Formula; Case; Method; Remark; Initial-state oxygen 1s core-electron binding energy minus its mean value in the film without defects [eV]; Initial-state ΔBE(O 1s) vs. the same atom without the defect [eV]
amorphous InGaZnO₄ quenched at 3 K/ps; "O atom (bonded to 1 In, 2 Ga and 1 Zn; 3.79 Å from the defect) at an O vacancy holding one H (charge -1; as H on metal; the missing O was bonded to 2 Ga and 2 Zn; nearest metals Zn at 1.3 Å, Zn at 1.6 Å, Ga at 2.3 Å, In at 2.8 Å and Ga at 3.2 Å)"; r2SCAN; "not checked against measurements; a learned potential made the glass; it may ionize in a larger cell; metals trap two of the electrons, and in HSE06 such forms are almost never as stable as charge +1; without the cell's charged background, about 0.2 eV higher per unit of positive charge; with the core hole its sign may differ"; 0.37; 0.03